{"formula": "low-density a-InGaZnO₄ (ρ = 5.24 g/cm³)", "case": "Zn atom (bonded to 4 O; 2.65 Å from the defect) at interstitial H (charge -1; as a hydroxyl; nearest metals Zn at 2.5 Å, In at 2.5 Å, In at 2.6 Å, Zn at 2.6 Å and In at 3.6 Å)", "xc": "LAK on r2SCAN geometries", "remark": "such values missed their lab check; a learned potential made the glass; metals trap two of the electrons, and in HSE06 such forms are almost never as stable as charge +1; includes a lasting rearrangement of the glass", "⁶⁷Zn quadrupolar coupling constant C_Q [MHz]": 25.8}